Computed values

formula & space group & system & functional & remark & ionization potential [eV] \\
\hline
LiYS2 & I41/amd & (001) surface, 11.0 Å film & DFT-r2SCAN & - & 5.12 \\
WTe2 & P-6m2 & sheet, 2 layers & rVV10 & - & 4.78 \\
Sr2ZnPBi & #36 & (100) facet, 8.8 Å film & DFT-PBEsol & - & 3.45 \\
Mg3Hf2TiN6 & #12 & (100) facet, 6.6 Å film & HSEsol & - & 4.43 \\
KScO2 & #194 & (11-20) facet, 8.0 Å film & r2SCAN+D3(BJ) & - & 3.59 \\
La4N2O3 & C2/m & (010) surface, 3.7 Å film & DFT-HSE06 & - & 3.38 \\
Cs4RuO4 & #87 & (001) facet, 11.8 Å film & DFT-r2SCAN & not the ground state & 2.17 \\
Pb4CdS5 & #71 & (100) facet, 8.2 Å film & DFT-PBEsol & doubtful: the cells may differ in a second way, such as a distortion that only some of them made, so their differences needn't come from the stated change & 4.74 \\
Na2Li2SrP2 & #166 & (11-20) facet, 8.8 Å film & DFT-HSE06 & - & 3.81 \\
In7GaSe5S3 & Pm & sheet, 2 layers & r2SCAN+D3(BJ) & doubtful & 5.89 \\
ScInZnSe3 & P21/m & (010) surface, 7.7 Å film & N12 & - & 4.65 \\
Rb4BeP2 & - & slab model of the (11-20) surface, about 9 Å thick (on the ordered crystal's own axes), with Sn for the outermost Be & HSEsol & - & 2.93 \\